According to PBE0, InGa4AlSb6 (Pm, #6) (remark: doubtful: it includes the strain energy of another functional's geometry) has an E_mix (ref. In5AlSb6 and Ga5AlSb6, both Pm) of 8.669 meV per atom.